First-principles data

adsorbed N atom on Al3Ta(110) with Al termination, most favorable site of the most weakly adsorbed atom at a surface coverage of 4.3 N atoms per nm² (3 per supercell), the rest left on the surface / rev-vdW-DF2 / perpendicular height of nitrogen measured from the outermost atoms of the clean surface: 0.10 Å / r(N–nearest Al): 1.87 Å / r(N–nearest Ta): 2.12 Å / shortest distance from this nitrogen atom to another nitrogen atom of the layer: 3.15 Å / net Bader charge of N: -2.20 e
SiO2/Si0.75Ge0.25(110) strained to Si, Si dangling bond (backed by three Si, a centre of the Pb family) near the interface, 0.9 Å into the Si0.75Ge0.25 from interface 1, total charge 0, reaction: Si• + NH3 → Si-NH2 + H / HSE06 (remark: one path at one site in one model; the bonds that change differ from those named; the released atom ends up bonded, not free; not checked against measurements) / energy of the transition state with respect to the neutral dangling bond plus free NH3: 1.01 eV
monoclinic ZrO2 in P21/c, Ga on Zr's site next to N on O's site, charge +3, spin 1/2, on the O site with 3 Zr at a mean 2.09 Å, about C1 symmetry, nucleus: Zr with 7 O at 2.03 to 2.43 Å, 3.44 Å from the atom with the most spin / r²SCAN on HSE06 geometries (remark: the isotropic part is numerically unsure by about 3 MHz; the isotropic part lacks core polarization; in a test radical the isotropic part was over 25% off the all-electron value) / isotropic component of the ⁹¹Zr hyperfine tensor: -3.70 MHz
InGaZnO4 in a low-density amorphous state at 4.75 g/cm³, H atom (neighbours In at 1.76 Å (which has 4 O), Zn at 1.93 Å (3 O); nearest O at 2.67 and 2.92 Å) at an O vacancy holding one H (charge 0; as H on metal; the missing O was bonded to 1 In, 1 Ga and 1 Zn; nearest metals In at 2.1 Å, Zn at 2.1 Å, Ga at 3.0 Å, Ga at 3.5 Å and Zn at 3.7 Å) / r2SCAN (remark: not checked against measurements; a learned potential made the glass; this form is never the stable one in HSE06) / ¹H isotropic hyperfine parameter a: 4.0 MHz / ¹H hyperfine coupling tensor principal component (smallest in magnitude): 2.9 MHz / principal ¹H hyperfine coupling constant of intermediate magnitude: 3.0 MHz / largest-magnitude principal value of the ¹H hyperfine tensor: 6.2 MHz
(101) facet of anatase TiO2, fluorinated with 10.3 F per nm², reaction Ti* + 4 F* + 2 SiH4(g) → Ti vacancy + TiH2F2(g) + 2 SiH3F(g) at a top Ti atom (originally bonded to 4 O and 2 F), surface unit cell of 1.16 nm² / ωB97M-V//r²SCAN+rVV10 (remark: r2SCAN+rVV10 missed its lab check on which materials etch) / overall reaction energy per atom removed: 5.23 eV
the aqueous cleavage of the Hf-O bond of Hf(OH)3-OZr(OH)3 (a cluster model of doped or mixed HfO2) by H2O2 (keeping its O-O bond), 3 further explicit waters, etchant at 1 mol/L, a path on which the metal first binds the new group / ωB97M-V/C-PCM//B3LYP-D4 (remark: this method missed its lab check; the metal has fewer neighbors than in many solids, so may react far more easily than its film; the metal may hold too few waters; ωB97M-V's barriers on metals are below measured ones; forms with a further bridge, which can be much lower, were left out) / lg(k/s⁻¹) per bond from Eyring theory at 25 °C and c(etchant) = 1 mol/L: 1.3
amorphous-phase Ga2O3, O atom (bonded to 3 Ga; 3.04 Å from the defect) at interstitial H (charge -1; as H on metal; nearest metals Ga at 1.6 Å, Ga at 1.8 Å, Ga at 2.8 Å, Ga at 2.8 Å and Ga at 3.0 Å) / r2SCAN (remark: not checked against measurements; a learned potential made the glass; usually not the lowest form at this charge; includes a lasting rearrangement of the glass; without the cell's charged background, about 0.2 eV higher per unit of positive charge; with the core hole its sign may differ) / initial-state O 1s core-level binding energy shift relative to the O average in the defect-free film: -0.13 eV / initial-state oxygen 1s core-electron binding energy minus that of the same atom without the defect: 0.06 eV
gaseous CoCp(CO)(SMe2)⁺, doublet, cation of: carbonyl(cyclopentadienyl)(dimethyl sulfide)cobalt / ωB97X-D3(BJ) / zero-point energy correction: 4.706 eV
gallium zinc oxide (amorphous, 1 Ga per 2 Zn), Zn atom (bonded to 4 O; 2.67 Å from the defect) at an O vacancy holding two H (charge 0; as two H on metals; the missing O was bonded to 1 Ga and 3 Zn; nearest metals Zn at 2.0 Å, Ga at 2.2 Å, Zn at 2.3 Å, Zn at 2.3 Å and Ga at 3.3 Å) / HSE06 on r²SCAN geometries (remark: such values missed their lab check; a learned potential made the glass) / ⁶⁷Zn quadrupole coupling constant (C_Q): -16.7 MHz
Si2H6* → SiH3SiH2* + H* on Co/Si-terminated CoSi(100) with 3.4 preadsorbed CH2CHCH2 per nm², 1.17 nm² surface supercell / RPBE//rev-vdW-DF2 (remark: not checked against measurements; the layer rearranges into a higher form than its reference, and a lower one may exist; an adsorbed state may be short-lived; it may split as it lands) / ΔEr (each adsorbed species calculated separately): 0.09 eV
OH⁻ attack on the Si-O bond of the Si(OH)3-OAl(OH)3⁻ cluster, a model of Al silicate, in water, associative attack at 1 molar etchant, with 3 more water molecules included explicitly / LC-ωPBE-D3(BJ)/SMD//B3LYP-D4 (remark: this method missed its lab check; continuum solvation is poor at so high a charge; includes the metal's uptake of water; the metal may hold too few waters; forms with a further bridge, which can be much lower, were left out) / Gibbs free energy change from the separated reactants to the product complex at 25 °C: 14.8 kJ mol⁻¹
fluorinated rutile SnO2(110), with 9.3 F per nm², ligand transfer F* + TiCl4 → Cl* + TiFCl3, which hands Cl to a top Sn atom (originally bonded to 5 O and 1 F), 1.29 nm² cell / HSE06-D3(BJ)//r²SCAN+rVV10 (remark: r2SCAN+rVV10 missed its lab check on barriers; a higher saddle may lie on the way; sensitive to the slab's thickness) / activation energy from the adsorbed state: 0.42 eV / transition-state energy relative to the separated reactants: -0.14 eV / reverse activation barrier relative to the adsorbed products: 0.93 eV
Mo3Si in Pm-3n, Br trapped at a vacancy of Mo, Br next to 6 Mo and 3 Si, including the vacancy's formation, Br taken from HBr with release of H2, removed Mo referred to the pure element / PBEsol on rescaled r²SCAN geometries (remark: not checked against measurements) / E_sol (no ZPE): 4.94 eV / energy of solution corrected for zero-point vibrations using r2SCAN frequencies: 4.94 eV
low-cristobalite SiO2(101) (single-silanol coverage: 4.9 nm⁻²), band of the O-H stretch of hydrogen-bonded OH bonded to Hf and Si (mixed with the O-H stretch of hydrogen-bonded OH bonded to Si; one mode per cell) at the reacting site after the step O-HfI3* + H2O → O-HfI2(OH)* + HI (earlier: HfI4 binds at O-H and loses I as HI), 1.6 nm² supercell / r²SCAN+rVV10 (remark: the product may have lower forms) / d_avg of the bonds involved in the stretching mode: 0.980 Å / longitudinal Cartesian force constant between the bonded atoms: 42.1 eV/Å² / band composition (share of the assigned motion): 72 % / hydrogen-to-oxygen distance in the hydrogen bond: 2.10 Å
amorphous In-Ga-Zn oxide (In:Ga:Zn = 1:3:6), In atom (neighbours O at 2.06, 2.08, 2.11, 2.12 and 2.23 Å; nearest metal Zn at 3.19 Å), defect-free, quenched sample 5 / LAK ΔSCF on r²SCAN geometries (remark: not checked against measurements; a learned potential made the glass) / In 3d chemical shift in binding energy, referenced to the average of all In sites in the defect-free film: -0.02 eV
gaseous CoCp(CO)(CNMe), name: carbonyl(cyclopentadienyl)(methyl isocyanide)cobalt / ωB97M-V//ωB97X-D3(BJ) (remark: not checked against measurements; spin-contaminated) / anion VDE: 1.14 eV
AlN, Zr_Al–N_i center, charge +1, spin 1/2, about C1 symmetry, nucleus: N with 1 N at 1.34 Å, 2 Al at 1.87 to 1.91 Å and 1 Zr at 2.16 Å, part of the defect, 1.34 Å from the atom with the most spin / HSE06 (remark: the sign means little, as η is near 1) / e²Qq/h (¹⁴N): -3.06 MHz / electric field gradient asymmetry parameter: 0.98
Mg/Ge co-substituted wurtzite GaN with cation-site fractions of 25% Mg and 25% Ge, zero stress, single Ga24Mg12Ge12N48 SQS, homogeneous polarization switching via the nonpolar h-BN-like phase / HSE06 on r²SCAN+rVV10 geometries (remark: not checked against measurements) / energy barrier to polarisation reversal, ΔEb: 385.9 meV per formula unit
W(110)/w-Ga0.67Sc0.33N(0001)/W(110) capacitor in short circuit, 8 cation planes thick, ordered alloy with zigzag chains of the rarer cation, bcc W strained to fit the film, single domain, planes counted from the interface that the polarization points away from / r²SCAN+rVV10 (remark: not checked against measurements; an interface reacted) / average cation charge from Bader analysis in cation layer 1: 1.43 e / average cation charge from Bader analysis in cation layer 2: 1.69 e / average cation charge from Bader analysis in cation layer 3: 1.70 e / average cation charge from Bader analysis in cation layer 4: 1.70 e / average cation charge from Bader analysis in cation layer 5: 1.70 e / average cation charge from Bader analysis in cation layer 6: 1.70 e
Ru(0001), with a quarter layer of O in hcp hollows (2×2), band of the rock of CH3 bonded to N (mixed with the antisymmetric N-C stretch of CH3 bonded to N; the lower in wavenumber of 2 such; 12 modes per cell) at the reacting site after the step Ti(NMe2)4 → Ti(NMe2)3* + NMe2*, 1.0 nm² cell / r²SCAN+rVV10 (remark: the product may have lower forms) / band composition (share of the assigned motion): 79 %
amorphous 2:1:2 indium-gallium-zinc oxide, O atom (bonded to 1 In, 2 Ga and 1 Zn at 1.92 to 2.35 Å), no defects, quench #5 / LAK on r²SCAN geometries (remark: such values missed their lab check; a learned potential made the glass) / oxygen-17 quadrupolar coupling C_Q: 2.27 MHz
α-In2Se3-type Ga2SSe2 QL, atomic order S-Ga-Se-Ga-Se (bottom first), fixed-lattice homogeneous reversal starting from fourfold metal below and sixfold above, s the path length over all atoms, polar form whose fourfold metal lies below / r²SCAN+rVV10 (remark: not checked against measurements) / electrostatic potential step ΔV at path length s = 4.3 Å (upper minus lower vacuum): 1.59 V
the reaction Rh(CH2CHCHCH2)(Cp)* → Rh(cyclo[CCHCHCHCH])(CH2CHCHCH2)* + H* on Rh(100) / harmonic transition-state theory on r²SCAN+rVV10//rev-vdW-DF2 (remark: the same calculation in rev-vdW-DF2 missed its lab check on barriers; it probably has a faster way to split) / log10 of the reaction probability per gas-surface collision at 300 °C: 0.0
gaseous TaCl2F3 / ωB97X-D3(BJ) / electric dipole moment: 0.52 D